## Ti4AuAg (Cmmm, no. 65)
HISS+SOC results
calculated band gap: 0.00 eV

## Rb2SeBr4 (I4/mmm, no. 139)
SG4 results
static dielectric constant: 7.1

## Ag5Pd (P-62m, no. 189)
SG4 results
formation energy: -0.02 eV/atom

## Ba2SnTe3 (P-3m1, no. 164)
PBEsol results
electron effective mass: 0.24 m_e

## Re3C (P-6m2, no. 187)
r2SCAN+rVV10 results
calculated band gap: 0.00 eV

## Al2In2AsSb3 (C2, no. 5)
LDA results
hole mass (harmonic mean over directions): 0.092 m_e
highest zone-centre vibration of the computed cell: 333.4 cm⁻¹
energy of mixing from In4AsSb3 and Al4AsSb3 in the I-42m structure: 0.755 meV/atom

## Co3Sn2Ge2 (Immm)
PBEsol+DMFT results
largest lasting moment of a d shell in the paramagnet: 0.304 μB
largest instantaneous moment of a d shell: 1.378 μB
mass enhancement of the quasiparticles: 1.474

## HfAuGa (F-43m, no. 216)
HSEsol results
calculated band gap: 0.83 eV

## Ge8SSe6Te (Cmmm, no. 65)
PBEsol results
volume: 21.7 Å³/atom

## SiC (P3m1, no. 156), uniaxial strain ε = +1.5% along [11-20]
r2SCAN results
energy relative to the unstrained cell: 3.507 meV/atom
uniaxial stress, positive in tension: 7.175 GPa

## LaCoAl6 (P4/mmm)
PET-OMAD-S (machine-learned potential) results
lowest optical phonon at the zone centre (negative if imaginary): 56.71 cm⁻¹

## RuAl2 (Fddd), -0.5% biaxial strain in the (100) plane
LDA results
remark: doubtful: the gap is so narrow that the bands may be crossed or inverted
calculated smallest direct gap: 1.252 eV